compound & symmetry & case & theory & remark & result \\
\hline
Cd5ZnSe6 & P1 & cadmium-site gold (site 1 of 5), 1 of 10 replaced & PBEsol & - & substitutional energy 2.0 eV \\
InSnSe3 & - & neutral tin-on-selenium antisite defect in a sheet, supercell size: 30 atoms, reference: pure elements & PBEsol & - & E_form 0.6 eV \\
(110)-oriented Co2NiCu2 surface & I4mm & 6.9 Å thick & HSE06 & doubtful: the cells may be in different spin or electronic states, so their differences needn't come from the stated change & magnetic moment 0.9 μB per atom \\
(11-20)-oriented CsYCdBr6 surface & P312 & 14.3 Å thick & HSE06 & - & calculated smallest valence-to-conduction band gap at the same k-point 4.340 eV \\
Pt4CuSn & C2/m & (010) surface, 9.4 Å film & r2SCAN & - & vacuum work function 5.3 eV \\
Mg2Hf2Pt4Sb3As & C2 & - & PET-OMAD-S (machine-learned potential) & - & Voigt–Reuss–Hill shear modulus 43.01 GPa; E_VRH 114.5 GPa; maximum phonon frequency at Γ (simulation cell) 257.6 1/cm; excess enthalpy over a mechanical mixture of I-42d MgHfPt2Sb2 and I-42d MgHfPt2As2 8.508 meV per atom; Poisson's ratio νH in the Hill approximation 0.331; polycrystalline longitudinal sound velocity 3.936 km s⁻¹ \\
(11-20)-oriented Zn5Se3Te2 surface & R3m & 4.1 Å thick & PET-OMat-S+D3(BJ) (machine-learned potential) & - & E_surf 0.4 J/m^2 \\
Ba3ScIr2O9 & P-3m1 & barium-site potassium (site 1 of 2), 1 of 6 replaced & r2SCAN & - & substitutional energy 4.1 eV \\
Zr6C5O & C2/m & - & MACE-MPA-0 (machine-learned potential) & - & K0 251 GPa \\
(11-20)-oriented NiCu4Al2 surface & R3m & 5.3 Å thick & r²SCAN+rVV10 & - & E_surf 1.8 J/m^2 \\
(11-20)-oriented MgHgBeS3 surface & P3m1 & 7.7 Å thick & PBEsol & - & E_surf 0.3 J/m^2 \\
NbRhCoGa & F-43m & - & PBEsol & - & calculated Eg 0.0 eV \\